First-principles data

Cd(VO)2(PO4)2 [Fdd2] by r2SCAN+U -> elastic constant (C44) 70.9 GPa, elastic constant (C55) 86.5 GPa, elastic constant (C66) 80.3 GPa
GdFeO3-type bismuth manganite by r2SCAN+U -> elastic constant (C44) 48.1 GPa, elastic constant (C55) 57.8 GPa, elastic constant (C66) 98.3 GPa
orthorhombic Ba3Au2Al9 [Immm] by r²SCAN -> formation energy -0.34 eV per atom
monoclinic SrCo2Cl6 [C2/c] by r2SCAN+U+rVV10 -> mean spins with what they induce (Co) 3 μB
LaAgTiO4 [P4/nmm] by r²SCAN -> mean Bader basin volume (Ag) 18.6 Å³, mean Bader basin volume (La) 17.3 Å³, mean Bader basin volume (Ti) 7.1 Å³, mean Bader basin volume (O) 12.6 Å³
monoclinic lanthanum hafnate (La2Hf2O7) [P21] by r²SCAN -> distance to the next valence band 0.00 eV
rhombohedral Pb9(ClO4)2F16 [R-3] by r2SCAN+rVV10 -> formation energy -1.89 eV per atom
monoclinic Na2BaHfF8 [P2/m] by r²SCAN -> energy above hull 107 meV/atom, cohesive energy 5.17 eV/atom, density 4.52 g/cm³, formation energy with spin-orbit coupling -3.703 eV/atom
monoclinic SrMnAl11 [C2/m] by r²SCAN -> log moment slope with log volume 1.49, hydrostatic bulk modulus 70.3 GPa
orthorhombic ScRhPtAu [Pmmm] by r²SCAN -> shear modulus 82.3 GPa, Young's modulus 215 GPa, Poisson ratio 0.31, density 14 g/cm³, hydrostatic bulk modulus 188 GPa, universal anisotropy index 0.33
hexagonal Co3Al9Si [P63/mmc] by r²SCAN -> colour CIELAB (L*) 81, colour CIELAB (a*) 0.00, colour CIELAB (b*) 3, colour CIELAB (C*) 3
Ca2LaCu9 [R-3m] by r²SCAN -> interband ε2 (0.5 eV) 108, interband ε2 (0.75 eV) 77, interband ε2 (1 eV) 47, interband ε2 (1.25 eV) 26, interband ε2 (1.5 eV) 15, interband ε2 (2 eV) 11
orthorhombic Nb4Cr3Ru [Pmmm] by r²SCAN -> magnetisation 0.15 T, spin polarisation at Fermi level -47 %
orthorhombic EuNi5As3 [Cmcm], Eu-151 Mossbauer data by r²SCAN -> isomer shift against EuF3 (Eu) -10.2 mm/s, quadrupole coupling (Eu) 1.85 mm/s, field gradient Vzz (Eu) 1.47 ×10²¹ V/m², field gradient's asymmetry (Eu) 0.66
orthorhombic Sr4PdGa3 [Pmm2] by r²SCAN -> mean Bader charge (Sr) 1.28 e, mean Bader charge (Pd) -1.53 e, mean Bader charge (Ga) -1.20 e
rhombohedral Y4Mg [R-3m] by r²SCAN -> volume 31.7 Å³ per atom
hexagonal SrCuZn [P-6m2] by r²SCAN -> interband ε2 (0.5 eV) 60, interband ε2 (0.75 eV) 21, interband ε2 (1 eV) 9.1, interband ε2 (1.25 eV) 12, interband ε2 (1.5 eV) 21, interband ε2 (2 eV) 8.2
Al2GeTe4 [I-4] by r2SCAN+rVV10 (remark: elastically unstable) -> density 4.55 g/cm³
orthorhombic YPtGeSi [Cmcm] by r²SCAN -> shear modulus 44.8 GPa, Young's modulus 120 GPa, Poisson ratio 0.34, density 8.50 g/cm³, hydrostatic bulk modulus 121 GPa, universal anisotropy index 0.23
hexagonal Ti3V2Ga3 [P63/mcm] by r²SCAN -> volume 15.5 Å³ per atom
cubic HfFe4Ga [F-43m] by r²SCAN -> plasma frequency 3.33 eV, rms Fermi velocity 2.56 ×10⁵ m/s, resistivity times mean free path 13.5 ×10⁻¹⁶ Ω m², spin polarisation of current 40 %
trigonal KPbCeCl6 [P-31c] by r2SCAN+U -> energy above hull 43 meV/atom, density 3.21 g/cm³
orthorhombic CuAl [Pmma] by r²SCAN -> reflectance (450 nm) 74 %, reflectance (550 nm) 71 %, reflectance (633 nm) 68 %, reflectance (650 nm) 68 %
MgZrBi [P4/nmm] by r²SCAN -> mean Bader charge (Mg) 1.37 e, mean Bader charge (Zr) 0.50 e, mean Bader charge (Bi) -1.87 e
cubic CrCoRuGa [F-43m] by r²SCAN -> wavelength (dip in reflectance) 440 nm, reflectance (dip in reflectance) 54 %
LiYO2 [Pnma] by r²SCAN -> energy above hull 0.0 meV/atom, cohesive energy 6.02 eV/atom, density 4.29 g/cm³; vs observed: LiYO2 (phase not stated): density 4.12 g/cm³
triclinic C15H9NO4S [P-1] by HSE -> calculated band gap 3.16 eV
orthorhombic TiMnAl [Amm2] by r²SCAN -> electrons per atom (filled shells, Ti 3d) 2.9, band centre from the Fermi level (filled shells, Ti 3d) -1.40 eV, electrons per atom (filled shells, Mn 3d) 5.7, band centre from the Fermi level (filled shells, Mn 3d) -2.65 eV, electrons per atom (filled shells, Al 3p) 2.6, band centre from the Fermi level (filled shells, Al 3p) -3.22 eV
rhombohedral MnZn6 [R-3m] by r²SCAN -> calculated band gap 0.00 eV
monoclinic C10H18O6 [P21/c] by HSE -> calculated least direct gap 7.45 eV, calculated band gap with spin-orbit coupling 7.44 eV
orthorhombic Ta2FeB2 [Cmmm] by r²SCAN -> resistivity times mean free path along worst axis 40.4 ×10⁻¹⁶ Ω m²
orthorhombic MgZn2Ga [Cmcm] by r²SCAN -> colour CIELAB (L*) 88, colour CIELAB (a*) 0.00, colour CIELAB (b*) -4, colour CIELAB (C*) 4